DFT results

## CsYMnBr6 (space group P312), K substituting for Cs, 1 in 6
r2SCAN+rVV10 results
total magnetization of the cell: 30 μ_B
largest single-site spin moment (m_max): 4.602 μ_B

## orthorhombic InGaZnO₄ (space group Cmcm), Mg at the In position, 1 of 4 replaced
r2SCAN+D3(BJ)-ATM results
remark: doubtful
total magnetization of the cell: 0.347 μ_B
largest single-site spin moment (m_max): 0.180 μ_B

## tetragonal MnSe (space group I4̄m2), Al at the Mn position, 1 of 16 replaced
AM05 results
remark: doubtful: the moment doesn't fit the electron count, so bands are partly filled on this k-mesh
total magnetization of the cell: 4.42 μ_B
largest single-site spin moment (m_max): 4.100 μ_B

## tetragonal Zr₃GeO₈ (space group I4̄2m), Mo at the Ge position, 1 of 4 replaced
GGA-PBEsol results
total magnetization of the cell: 2 μ_B

## triclinic Rb₄In₂S₅ (space group P1̄), N at the S position (site 3 of 5), x_N = 10%
mTASK results
total magnetization of the cell: 1 μ_B
largest single-site spin moment (m_max): 0.714 μ_B

## trigonal ordered Hf₀.₅Zr₀.₅S₁.₇₅Se₀.₂₅ (space group P3m1), Br at the S position (site 1 of 7), 1 of 28 replaced
r2SCAN+D3(BJ)-ATM results
remark: doubtful
total magnetization of the cell: 0.339 μ_B
largest single-site spin moment (m_max): 0.060 μ_B

## orthorhombic SrHfO₃ (space group Pnma), Ti at the Sr position, 1 of 8 replaced
r²SCAN results
total magnetization of the cell: 2 μ_B
largest single-site spin moment (m_max): 1.499 μ_B

## monoclinic ordered LaTa₀.₅Nb₀.₅O₄ (space group P2), Zr at the La position (site 1 of 2), 1 of 4 replaced
GAM results
total magnetization of the cell: 1 μ_B
largest single-site spin moment (m_max): 0.595 μ_B

## monoclinic HfSn₃S₅Se₃ (space group Pm), Bi at the Sn position (site 2 of 3), 1 of 9 replaced
vdW-DF-C09 results
remark: doubtful
total magnetization of the cell: 0.000 μ_B
largest single-site spin moment (m_max): 0.000 μ_B

## orthorhombic K₂NaInSb₂ (space group Cmce), neutral Sb vacancy (4-fold site), calculated in a cell of 24 atoms
r²SCAN results
remark: doubtful
total magnetization of the cell: 1 μ_B

## MgMoF6 (space group C2/m), O substituting for F (site 1 of 2), 1 in 24
rVV10 results
total magnetization of the cell: 7 μ_B
largest single-site spin moment (m_max): 1.252 μ_B

## SnGeS2Se2 (space group P3m1), P substituting for Se (next to 3 Ge), 1 in 8
rVV10 results
remark: doubtful: the moment doesn't fit the electron count, so bands are partly filled on this k-mesh
total magnetization of the cell: 0.561 μ_B
largest single-site spin moment (m_max): 0.191 μ_B